Eu-doped monoclinic ZrO2 (P21/c) with Eu on 6.25% of cation sites and charge-compensating vacancies on 1.56% of O sites, stress-free, one quasi-random Zr30Eu2O63 cell | HSE06 | mean static permittivity (at fixed strain): 19.2 | lowest principal static permittivity (at fixed strain): 16.6 | middle principal static permittivity (at fixed strain): 19.7 | highest principal static permittivity (at fixed strain): 21.4
hexagonal La2O3 in P-3m1, F on O's site next to Ge on La's site, charge -1, spin 1/2, on the O site with 4 La at a mean 2.39 Å, about C1 symmetry, nucleus: Ge with 2 O at 1.93 to 1.99 Å and 1 La at 3.24 Å, part of the defect and with the most spin | PBEsol on HSE06 geometries (remark: this charge is never the stable one; the isotropic part lacks core polarization) | isotropic ⁷³Ge hyperfine coupling a: 27.8 MHz | axial ⁷³Ge hyperfine coupling b (A∥ = a + 2b): -22.7 MHz
OH-terminated α-cristobalite SiO2(101) with 4.9 single Si-OH groups per nm², band of the antisymmetric C-H stretch of CH3 bonded to N (the lower in wavenumber of 2 such; 6 modes per cell) at the reacting site after the step O-H* + HfCp(NMe2)3 → O-Hf(NMe2)3* + CpH, 1.6 nm² cell | rev-vdW-DF2 (remark: such values missed their lab check in r2SCAN+rVV10; the product may have lower forms) | harmonic wavenumber (intensity-weighted mean): 2894 cm-1
MgZn7Se8 in F-43m, Hf on Mg's site, an ordered alloy, in the growth that favours it most, with chemical potentials relative to the elements of -1.25 eV for Hf and -1.24 eV for Mg | r2SCAN with HSE06 band edges (remark: not checked against measurements) | formation energy with Fermi level at valence band top (charge +2): -1.46 eV | formation energy with Fermi level in mid gap: 1.04 eV
As1 B1 in F-43m, gallium on a boron site at a coherent twin boundary (CTB) on (111), a rotation twin, charge 0 | r2SCAN (VASP) (remark: not checked against measurements; no larger than its uncertainty) | change in the fault energy per 1% of sites (of the B sites, estimated for a dilute random solution): 0.0 mJ/m²
clean gold (111) surface, ordered monolayer of the phosphonic acid C11H26NO3P (R-PO(OH)2 → RPO3H* + ½ H2, R = 11-aminoundecyl), 3.43 molecules per nm², 1 per cell | rev-vdW-DF2 (remark: this kind of calculation missed its lab check; such changes were mostly too negative; without the herringbone reconstruction) | change in work function on coating: -1.18 eV
gaseous TaCl2(NH2), name: amidodichlorotantalum | binary-encounter-Bethe (BEB) theory on G0W0 levels//ωB97X-D3(BJ) (remark: not checked against measurements; a ground state's spin is unsure; spin-contaminated) | electron-impact ionization rate coefficient (Maxwellian electrons, kT = 2 eV): 9.8e-16 m³/s | electron-impact ionization rate coefficient (Maxwellian electrons, kT = 3 eV): 5.5e-15 m³/s | electron-impact ionization rate coefficient (Maxwellian electrons, kT = 5 eV): 2.8e-14 m³/s | electron-impact ionization rate coefficient (Maxwellian electrons, kT = 10 eV): 1.2e-13 m³/s
Y2O3 in Ia-3, bixbyite-type structure, in tension along [110], other stresses relaxed | PBEsol (remark: the same calculation in r2SCAN missed its lab check) | ideal tensile strength (first peak of the true stress): 18.6 GPa